Calculated properties

compound & space group & method & result \\
\hline
chalcopyrite CdSiAs2 & I-42d & HSE06 & min[E_CB2(k) − E_CB1(k)] for k near the CBM (HSE06, up to 5 eV) 0.14 eV \\
Zn2SiO5 & Imm2 & r2SCAN & K0 102 GPa \\
BaGeTeO6 & No. 149 & HSE06 & calculated bandgap 5.03 eV \\
GaSc3O6 & No. 148 & DD-r²SCANH with spin-orbit coupling & difference between the lowest direct and fundamental band gaps (E_dir − Eg) in DD-r2SCANH 0.11 eV \\